Calculated properties

[HSE06] MgZn4STe4 in I-4m2, +4.5% uniaxial strain along [110]: calculated E_g (direct) = 2.102 eV, strain energy per atom = 7.187 meV atom⁻¹, uniaxial stress (tension positive) = 1.991 GPa
[HSE06+D3(BJ)] AlBiSiS in P3m1, trigonal: calculated E_g (direct) = 0.691 eV
[CAM-B3LYP] KPH in P1, +3% uniaxial strain along [100]: calculated E_g (direct) = 5.672 eV
[HSE06+D3(BJ)] C16H22N2O4S in P1, triclinic, under 4 GPa: calculated E_g (direct) = 1.862 eV, m_h* (harmonic average over directions) = 0.747 m0
[PBEsol] Al4GaAs5 in I-4: calculated E_g (direct) = 1.601 eV
[optB88-vdW] MgCd2Zn4Te7 in R3m, rhombohedral, (0001) plane strained biaxially by +1.5%, remaining dimensions unchanged: calculated E_g (direct) = 0.808 eV
[HSE06+D3] S in C2/c, monoclinic, strained +3% in shear between [010] and [001]: calculated E_g (direct) = 3.154 eV, m_h* (harmonic average over directions) = 0.611 m0, strain energy per atom = 0.390 meV atom⁻¹, shearing stress = 0.151 GPa
[r2SCAN] ordered Sn0.5Si0.375Ge0.125 in P3m1, trigonal, under biaxial strain of -1.5% in the (0001) plane: calculated E_g (direct) = 0.501 eV
[rVV10] C12H12S4 in P2_1/c, monoclinic, under 3 GPa: calculated E_g (direct) = 1.068 eV
[HSE06+D3] CFN in Imm2: calculated E_g (direct) = 7.842 eV, m_h* (harmonic average over directions) = 4.461 m0
[PBEsol+D3] C2H3AgClN in P2_1/m, monoclinic: calculated E_g (direct) = 3.075 eV
[PBEsol+D3(BJ)-ATM] CO2 in P4_2/mnm, tetragonal: calculated E_g (direct) = 6.883 eV
[HSEsol] Cs3RbK2Bi2 in P3m1: calculated E_g (direct) = 0.450 eV
[r2SCANh] Y3ScBi4O12 in Pm, monoclinic: calculated E_g (direct) = 3.434 eV
[HSE06+D3] C8H8I4 in P21/c, on the lattice of C8H8Br4: calculated E_g (direct) = 3.483 eV, m_h* (harmonic average over directions) = 0.997 m0
[DD-r2SCANH] C6H28N6S6Si2 in P-1, triclinic: calculated E_g (direct) = 5.811 eV